LAK ΔSCF on r2SCAN geometries gives a Ga atom (neighbours O at 1.83, 1.84, 1.92 and 1.96 Å; nearest metal Zn at 3.12 Å; 1.78 Å from the defect) at an O vacancy (charge +2; the missing O was bonded to 2 Ga and 1 Zn; nearest metals Ga at 1.8 Å, Ga at 2.0 Å, Zn at 2.3 Å, Zn at 3.0 Å and Zn at 3.7 Å) in a-InGaZnO4 at a low density of 5.24 g/cm³ (remark: not checked against measurements; a learned potential made the glass; includes a lasting rearrangement of the glass; without the cell's charged background, about 0.2 eV higher per unit of positive charge) a gallium 2p core-level binding energy minus its mean value in the film without defects of 0.38 eV.